Computed values

Calculations on Au on Si's site next to interstitial C in diamond cubic Si (Fd-3m) (charge -2, spin 1/2, about Cs symmetry, nucleus: Au with 5 Si at 2.42 to 2.52 Å, part of the defect, 3.48 Å from the atom with the most spin) with r²SCAN on HSE06 geometries (remark: transition-metal guests' couplings missed their lab check; another electronic state than HSE06's) yield an isotropic ¹⁹⁷Au hyperfine coupling a of -15.3 MHz and an axial ¹⁹⁷Au hyperfine coupling b (A∥ = a + 2b) of 10.2 MHz.
With DD-PBE0 on HSE06 geometries, we obtain for Au at the Hf position (Au_Hf) in monoclinic hafnium(IV) oxide (charge 0, spin 1/2, about C1 symmetry, nucleus: Au with 4 O at 1.94 to 2.01 Å, part of the defect, 3.01 Å from the atom with the most spin) (remark: transition-metal guests' couplings missed their lab check; this charge is never the stable one) an isotropic ¹⁹⁷Au hyperfine coupling a of 1.69 MHz and an axial ¹⁹⁷Au hyperfine coupling b (A∥ = a + 2b) of 0.50 MHz.
With PBEsol on HSE06 geometries, we obtain for an interstitial Au atom (Au_i) in α-quartz silicon(IV) oxide (P3221) (charge 0, spin 1/2, about C1 symmetry, nucleus: Au with 4 O at 2.33 to 2.65 Å and 1 Si at 2.42 Å, part of the defect and with the most spin) (remark: transition-metal guests' couplings missed their lab check; this charge is never the stable one) an isotropic ¹⁹⁷Au hyperfine coupling a of 2245 MHz and an axial ¹⁹⁷Au hyperfine coupling b (A∥ = a + 2b) of 1.28 MHz.